PET-OMat-S (machine-learned potential) run on ZnCdSe2 (space group No. 26) finished: volume per atom = 27 Å³/atom
PET-MAD-S 1.6+D3(BJ) (machine-learned potential) run on barium pyrovanadate (space group No. 12) finished: lowest q = 0 optical phonon frequency ν_opt (minus sign if imaginary) = 14.44 cm⁻¹
r2SCAN run on 2H-aluminium phosphide, -0.8% biaxial strain parallel to (0001) (remark: without LO-TO splitting) finished: highest Γ-point phonon frequency = 447 cm⁻¹
PBEsol run on Ag3PS4 (space group Pmn21) (remark: doubtful) finished: direction-averaged optical dielectric constant = 7.869, directionally averaged long-wavelength refractive index = 2.805
LAK run on AlZnRhIr (space group No. 216) (remark: doubtful: it includes the strain energy of another functional's geometry) finished: formation energy from the elements = -0.8 eV per atom
r2SCAN0 run on AgLiY2Sr2Se6 (space group No. 38) finished: computed bandgap = 3.3 eV
r2SCAN run on In3Nb5 (space group No. 65) finished: volume per atom = 19 Å³/atom
HISS run on Au3RhHf2 (space group No. 99), uniaxial strain ε = -1% along [110] finished: computed bandgap = 0.0 eV
PBEsol run on Ag2S3 (space group Fdd2) finished: computed bandgap = 0.8 eV
r2SCAN run on BaWSe4 (space group I41/amd) finished: volume per atom = 37 Å³/atom
MS-PBEl run on Cd2Ba (space group No. 227) finished: formation energy from the elements = -0.3 eV per atom
r2SCAN run on B2In2PAs3 (space group No. 8) finished: theoretical density = 5.253 g/cm³, ⟨dNN⟩ = 2.187 Å, cell parameter a = 14.52 Å, b-axis lattice constant = 3.776 Å, unit-cell edge length c = 6.545 Å, conventional-cell β = 116.7 deg